| compound | symmetry | system | functional | remark | result |
|---|---|---|---|---|---|
| monoclinic ZrO2 | P21/c | Al on Zr's site next to interstitial F, charge -1, spin 1/2, about C1 symmetry, nucleus: O with 1 O at 2.07 Å and 3 Zr at 2.21 to 2.26 Å, part of the defect and with the most spin | r2SCAN on HSE06 geometries | this charge is never the stable one; in a test radical the isotropic part was over 25% off the all-electron value | isotropic ¹⁷O HFCC -88.3 MHz; ¹⁷O anisotropic hfi parameter (A∥ − a)/2 -94.5 MHz |
| fluorine substituting for oxygen in amorphous indium zinc oxide with In:Zn = 1:2 | - | charge +1, as a fluoride ion, with F bonded to Zn at 1.95 Å, Zn at 2.19 Å, In at 2.20 Å | r²SCAN | a learned potential made the glass | harmonic frequency of the defect's highest localized mode with the host clamped 407 cm⁻¹; net Bader charge of that fluorine atom -0.79 e |
| NH2/H-terminated AlN(10-10) (one NH2 on each surface Al, one H on each surface N) | - | band of the symmetric Hf-N stretch of NH2 bonded to Hf (one mode per cell) at the reacting site after the step N-H* + N-Hf(NH2)3* → (N)2Hf(NH2)2* + NH3 (earlier: HfCl4 binds at N-H and loses Cl as HCl, then NH3 replaces the grafted group's Cl with NH2, releasing HCl (three times)), 0.9 nm² cell | rev-vdW-DF2 | the product may have lower forms | avg. bond length (stretching bonds) 2.076 angstrom |
| m-HfO2 | - | Ni interstitial, net spin 0 μB at charge +2 and 1 μB at charge +1 | DD-r2SCAN | a lower electronic state was found; the host also self-traps holes; such values missed their lab check | emission bandwidth at 0 K for hole capture by a center of charge +1 0.62 eV |
| initially bare Au(111), after adsorbing 6.9 F per nm² | - | removal of one surface atom as AuF(g), 0.87 nm² cell | r2SCAN+rVV10 | not checked against measurements; a rebuilt layer, which a real surface needn't reach; an upper bound | energy of removal at the most favourable site found, using surface ligands where any are needed 3.34 eV |
| CH3CH2I* dissociation to CH3CHI* + H* at the (110) surface of tungsten | - | - | harmonic transition-state theory on rev-vdW-DF2 | this method missed its lab check on barriers; the path may rise further; only an estimate, as no saddle converged; a reactant or product has no intact minimum; further bonds break past the saddle | decadic logarithm of the forward rate coefficient in s⁻¹ at 200 °C 10.9; decadic logarithm of the forward rate coefficient in s⁻¹ at 300 °C 11.0; decadic logarithm of the forward rate coefficient in s⁻¹ at 400 °C 11.2; log10 of the reactive sticking coefficient at 300 °C 0.0 |
| 4H-SiC | - | Si on the C site next to the O interstitial, 4H polytype, charge 0, on the C site with 4 Si at 1.89 Å | r²SCAN | such values missed their lab check | initial-state C 1s ΔBE referenced to the defect-free host (1 atom, distance to defect center 3.5 Å, algebraic minimum over 2 nonequivalent sites at that distance) 0.02 eV; initial-state chemical shift of the carbon 1s binding energy, referenced to the perfect lattice, for the atom with the higher value of 2 distinct kinds lying 3.5 Å from the centre of the defect 0.20 eV |
| Mo atom dissolved interstitially in amorphous As2Se3 | - | charge +1, mean over cells | r²SCAN | a learned potential made the glass; a saddle is unconfirmed; an electronic state is unsure | Bader atomic charge of Mo at the TS of the hop 1.12 e; net spin moment at the transition state of migration 2 μ_B; d_min(Mo–X), X = any atom, migration saddle point 2.45 angstrom; host strain energy at the saddle point of the hop 4.20 eV |
| amorphous In-Zn oxide (In:Zn = 2:1) | - | O atom (bonded to 3 In and 1 Zn; 2.97 Å from the defect) at interstitial H (charge -1; as a hydroxyl; nearest metals In at 2.4 Å, In at 2.7 Å, In at 2.7 Å, In at 2.8 Å and Zn at 2.8 Å) | HSE06 on r2SCAN geometries | such values missed their lab check; a learned potential made the glass; the structure isn't a minimum in HSE06; it may ionize in a larger cell; metals trap two of the electrons, and in HSE06 such forms are almost never as stable as charge +1 | nuclear quadrupole coupling constant C_Q of ¹⁷O -1.91 MHz |
| CH3CHCH2* → CH3CHCH* + H* on the Al-terminated Ni2Al3(10-11) surface | - | - | harmonic transition-state theory on RPBE//rev-vdW-DF2 | - | decadic logarithm of the forward rate coefficient in s⁻¹ at 200 °C 0.9; decadic logarithm of the forward rate coefficient in s⁻¹ at 300 °C 3.1; decadic logarithm of the forward rate coefficient in s⁻¹ at 400 °C 4.7; log10 kb (s⁻¹ per site, unit coverages) at 300 °C 7.0; log10 of the reactive sticking coefficient at 300 °C -6.4 |
| Cu(CF3C(O)CC(CF3)O)(cod) adsorbed on Al/Cu-terminated η2-CuAl(001) (axes b < c < a) | - | cod: 1,5-cyclooctadiene | r2SCAN+rVV10//rev-vdW-DF2 | the same calculation in rev-vdW-DF2 missed its lab check; some starts fell apart, so it may be short-lived | E_f [Cu(s)/CH4(g)/H2O(g)/HF(g)/H2(g) references] 17.31 eV |
| pre-reaction complex of the gas-phase protolysis WO(OH)3Cl + H2O → WO(OH)4 + HCl | - | singlet | ωB97X-D3(BJ) | - | W–Cl distance (bond broken in the reaction) 2.41 angstrom; bond order (Mayer) of the W–Cl bond broken on going from reactants to products 0.89; H–O distance (bond broken in the reaction) 0.97 angstrom; bond order (Mayer) of the H–O bond broken on going from reactants to products 0.96; W–O separation for the bond created by the reaction 2.46 angstrom; MBO of the W–O bond that forms in the reaction 0.25 |